Calculated properties

non-crystalline SiO2 bearing 4.1 fluorine atoms per nm², etch step (*O)2SiF2 + FNO(g) → (*O)SiF3 + *ONO (FNO breaking the Si-O back bond), Si site, starting coordination 2 F (1.56, 1.58 Å) + 2 O (1.60, 1.61 Å), rupture of the 1.61 Å bond, lateral cell area 1.45 nm² by HSE06-D3(BJ)//r2SCAN+rVV10 with a CCSD(T) cluster correction (remark: r2SCAN+rVV10 missed its lab check on barriers; a lower path may exist; one patch of a glass that a learned potential made; one site of one small amorphous model; the surface is metastable, as it has a lower form) => energy barrier from the adsorbed reactants to the transition state 0.40 eV, relative TS energy (separated reactants = 0) 0.13 eV, reverse barrier height 0.26 eV, largest energy rise from any state to a later one on the reaction profile (overall barrier) 0.40 eV